Calculated properties

At the hybrid DFT (HSE06) level, the (Ti_Si–V_N) defect complex in beta-silicon nitride (q = -2, S = 1/2, 3-fold coordinated N site with a mean Si–N distance of 1.74 Å, approximate Cs symmetry) shows a total nitrogen spin population of 0.08 electrons, a total silicon spin population of 0.09 electrons and a total titanium spin population of 0.83 electrons. According to DD-PBE0 on HSE06 geometries, a vacancy of O in Si2N2O [Cmc21] (charge -1, spin 1/2, about C1 symmetry) has a total nitrogen spin population of 0.26 electrons, a total oxygen spin population of 0.07 electrons and a total silicon spin population of 0.68 electrons. At the hybrid DFT (HSE06) level, N_i in wurtzite zinc oxide (charge state +2, total spin 1/2, point group approx. Cs) (remark: this charge is never the stable one) shows a total nitrogen spin population of 0.66 electrons, a total oxygen spin population of 0.32 electrons and a total zinc spin population of 0.03 electrons. At the hybrid DFT (HSE06) level, N on O's site in anatase TiO2 [I41/amd] (charge 0, spin 1/2, about C2v symmetry) (remark: this charge is never the stable one) shows a total nitrogen spin population of 0.84 electrons, a total oxygen spin population of 0.19 electrons and a total titanium spin population of -0.03 electrons. At the hybrid DFT (HSE06) level, the (N_i–O_i) defect complex in diamond cubic silicon [No. 227] (charge state 0, total spin 1/2, point group approx. Cs) (remark: this charge is never the stable one) shows a total nitrogen spin population of 0.02 electrons, a total oxygen spin population of 0.01 electrons and a total silicon spin population of 0.97 electrons. According to r²SCAN on HSE06 geometries, N on O's site in rutile SnO2 [P42/mnm] (charge 0, spin 1/2, about C2v symmetry) has a total nitrogen spin population of 0.92 electrons, a total oxygen spin population of 0.10 electrons and a total tin spin population of -0.02 electrons. According to DD-PBE0 on HSE06 geometries, the (N_O–V_O) defect complex in monoclinic zirconium dioxide (0 charge state, spin-1/2, at O sites with 4 and 3 Zr neighbors at average distances of 2.21 and 2.09 Å respectively, near-C1 symmetry) has a total nitrogen spin population of 0.05 electrons, a total oxygen spin population of 0.26 electrons and a total zirconium spin population of 0.69 electrons. According to DD-PBE0 on HSE06 geometries, N on O's site next to P on Si's site in α-quartz SiO2 [P3221] (charge -1, spin 1/2, about C1 symmetry) (remark: this charge is never the stable one) has a total nitrogen spin population of 0.04 electrons, a total oxygen spin population of 0.44 electrons, a total phosphorus spin population of 0.50 electrons and a total silicon spin population of 0.01 electrons. According to PBEsol on HSE06 geometries, N_O in bixbyite yttria (q = 0, S = 1/2, approximately C1 symmetry) has a total nitrogen spin population of 0.78 electrons, a total oxygen spin population of 0.19 electrons and a total yttrium spin population of 0.03 electrons.